Compound	System	Functional	Remark	Result
hydroxyl-terminated α-Al<sub>2</sub>O<sub>3</sub>(0001) at a bridging OH coverage of 15.3 nm⁻²	Cr atom (in C5CrO5; bonded to 5 C, and to O of the surface) of the adsorbed product of the step Cr(CO)6 → Cr(CO)5* + CO, at a coverage of 0.73/nm²	HSE06 ΔSCF on r2SCAN+rVV10 geometries	not checked against measurements; the product may have lower forms; less sure for a transition metal in a compound	Cr 2p3/2 CLS relative to Cr coordinated to 6 C in an isolated Cr(CO)<sub>6</sub> molecule -2.01 eV
O-precovered Ru(0001) (0.25 ML, hcp sites, 2×2)	Cr atom (bonded to 6 C, and to 3 Ru of the surface) of intact adsorbed Cr(CO)6, at a coverage of 0.99/nm²	r2SCAN ΔSCF on r2SCAN+rVV10 geometries	not checked against measurements; at best metastable, as a reacted form is lower; less sure for a transition metal in a compound	XPS chemical shift of Cr 2p3/2 vs. Cr bonded to 6 C in Cr(CO)<sub>6</sub>(g) (adsorbate-free surface work function added) -2.00 eV; chromium 2p3/2 chemical shift (initial-state part, relative to chromium bonded to 6 C in Cr(CO)<sub>6</sub> vapour, after adding the work function of the surface without adsorbates) 0.62 eV; final-state (FS) term of the Cr 2p3/2 CLS (ref. Cr bound to 6 C in Cr(CO)<sub>6</sub> gas, adsorbate-free surface WF added) -2.62 eV